DFT results

monolayer h-BN on Tl(10-10)
functional: r2SCAN+rVV10 with HSE06 band edges
n-type SBH: 2.272 eV
p-type SBH: 3.349 eV

Cu3Au(111) on Al-ended LiAlO2(101) (γ-LiAlO2 structure)
functional: r2SCAN+rVV10
remark: this method failed a lab check: a work of adhesion's change between two substrates
interface separation energy: 1.25 J/m²
W_ad (capped at 2γ_metal): 1.25 J/m²
wetting angle: 104 °

YGa/6H-SiC(0001) contact
functional: r2SCAN with HSE06 band edges
remark: this method failed its lab check
n-type SBH: 0.99 eV
p-type SBH: 1.92 eV

tetragonal Mo3B2(100) on hexagonal NiSb(10-11)
functional: r2SCAN+rVV10
work of separation per unit area: 3.95 J/m²
shortest interatomic distance across the interface: 1.98 Å
work function difference (Mo3B2 minus NiSb): -0.62 eV

orthorhombic PdGe(101) on 413 MAX phase AlTi4N3(0001)
functional: r2SCAN+rVV10
work of separation per unit area: 4.06 J/m²
shortest interatomic distance across the interface: 2.47 Å
work function difference (PdGe minus AlTi4N3): -0.07 eV

GaAs0.875Sb0.125/Ge interface (substrate: GaAs(110))
functional: HSE06 with spin–orbit coupling
remark: this method failed a lab check: barrier for electrons
conduction band offset E_c(Ge) − E_c(GaAs0.875Sb0.125): 0.004 eV

Ta2Se/ZnO(10-10) contact
functional: r2SCAN with HSE06 band edges
remark: this method failed its lab check
n-type SBH: -0.24 eV
p-type SBH: 2.74 eV

TiCu2Al/InGaP2(110) contact
functional: r2SCAN
interfacial energy γ: 0.57 J/m²

VB/GaN(0001) contact
functional: r2SCAN
interfacial energy γ: 1.95 J/m²

film of cubic AlAs(110) on cubic AlP(110)
functional: r2SCAN+rVV10
remark: this method missed its lab check
conduction band offset E_c(AlAs) − E_c(AlP): 0.44 eV

film of cubic C(110) on cubic BP(110)
functional: r2SCAN+rVV10 with HSE06 band edges
valence band offset E_v(C) − E_v(BP): -0.99 eV
conduction band offset E_c(C) − E_c(BP): 2.36 eV

Zn in Ti
functional: r2SCAN
slope of SFE versus solute concentration: -11.350 mJ/m² per at.%
γ_SFE (pure host metal): 349.498 mJ/m²
volume misfit of the solute atom: -4.047 Å3

PdSn4/GaP(100) contact
functional: r2SCAN with HSE06 band edges
remark: this method failed its lab check
n-type SBH: 1.23 eV
p-type SBH: 1.00 eV

Pmmn Cu3Sn(100) on R-3m RbErS2(10-14)
functional: r2SCAN+rVV10 with HSE06 band edges
remark: this method failed a lab check: a barrier's change between two metals on one substrate; 4f levels left out
n-type SBH: 1.14 eV
p-type SBH: 2.03 eV

ZrCr2/F-terminated diamond(111) contact
functional: r2SCAN
interfacial energy γ: -3.74 J/m²

YGa/AlGaN2(0001) contact
functional: r2SCAN
interfacial energy γ: 0.50 J/m²

NiP3/InAs(110) contact
functional: r2SCAN with HSE06 band edges
remark: this method failed its lab check
n-type SBH: -0.34 eV
p-type SBH: 0.59 eV

KTaO3/KSbO3 interface (substrate: SrTiO3(001))
functional: a dielectric-dependent hybrid with spin–orbit coupling
valence band offset E_v(KTaO3) − E_v(KSbO3): 0.160 eV
calculated band gap of KTaO3: 3.854 eV
calculated band gap of KSbO3: 1.436 eV

film of orthorhombic InPO4(011) on rhombohedral Ga2O3(01-12)
functional: r2SCAN+rVV10 with HSE06 band edges
valence band offset E_v(InPO4) − E_v(Ga2O3): 0.00 eV
conduction band offset E_c(InPO4) − E_c(Ga2O3): -0.11 eV

PtSi on InGaAs2(001)
functional: r2SCAN with HSE06 band edges
remark: this method failed a lab check: a barrier's change between two contacts on one III–V crystal; this method failed a lab check: a barrier's change between two nitrides or other such compounds on Si or Ge
n-type SBH: 0.06 eV
p-type SBH: 0.46 eV

TaPt3/GaAs(110) contact
functional: r2SCAN
interfacial energy γ: 1.11 J/m²

Cmcm Sr3Sn2O7(100) on R-3m RbHoO2(0001)
functional: r2SCAN+rVV10 with HSE06 band edges
remark: 4f levels left out
valence band offset E_v(Sr3Sn2O7) − E_v(RbHoO2): -3.16 eV
conduction band offset E_c(Sr3Sn2O7) − E_c(RbHoO2): -4.10 eV

VPt2/Ga2AsSb(110) contact
functional: r2SCAN
interfacial energy γ: 0.50 J/m²

L12 VRh3(110) on cubic Cu3NbS4(110)
functional: r2SCAN+rVV10
shortest interatomic distance across the interface: 2.26 Å
interfacial dipole shift: -1.73 eV

monoclinic CoGe(100) on hexagonal Nb3Te4(11-20)
functional: r2SCAN+rVV10
work of separation per unit area: 1.67 J/m²
shortest interatomic distance across the interface: 2.45 Å
work function difference (CoGe minus Nb3Te4): 0.10 eV

interfacial carbon impurity on silicon lattice sites, NiSi(101) on Si(111), 1.95 × 10¹⁴ atoms per square centimeter
functional: HSE06
remark: another sort of site lies lower; a lone dopant may differ; an idealized interface; the same calculation in r2SCAN failed its lab check
energy difference ΔE for Si-site substitution in bulk-like Si, measured from the main interface site: 0.53 eV
dopant energy on the Si lattice site in the third Si atomic layer from the interface, relative to the primary interface site: 0.25 eV
energy on the Si site in the first atomic layer of NiSi relative to the main interface site: 0.00 eV
energy at the Ni site in the second atomic layer of NiSi relative to the main interface site: -0.38 eV
E_rel (Si site, NiSi interior, main interface site = 0): 2.65 eV

CoTc on HfSiO4
functional: r2SCAN with HSE06 band edges
remark: a learned potential made the glass; doubtful
p-type SBH: 4.321 eV

tetragonal KN3(001) on cubic PbSe(100)
functional: r2SCAN+rVV10
work of separation per unit area: 0.36 J/m²
shortest interatomic distance across the interface: 2.89 Å
interfacial dipole shift: -0.29 eV

R-3c Al2O3(01-12) on P-1 Ca2V2O7(100)
functional: r2SCAN+rVV10 with HSE06 band edges
valence band offset E_v(Al2O3) − E_v(Ca2V2O7): 0.78 eV
conduction band offset E_c(Al2O3) − E_c(Ca2V2O7): 4.47 eV

I-42d MgGeP2(001) on Fd-3m Si(100), fit 3
functional: HSE06
remark: this method missed its lab check
valence band offset E_v(MgGeP2) − E_v(Si): -0.20 eV
conduction band offset E_c(MgGeP2) − E_c(Si): 0.76 eV

rhombohedral AlF3(01-12) on cubic RbI(110)
functional: r2SCAN+rVV10
work of separation per unit area: 0.45 J/m²
shortest interatomic distance across the interface: 2.80 Å
interfacial dipole shift: 2.09 eV

B2 TiTc(100) on defect chalcopyrite ZnAl2Te4(100)
functional: r2SCAN+rVV10
remark: this method failed a lab check: work of separation
work of separation per unit area: 2.51 J/m²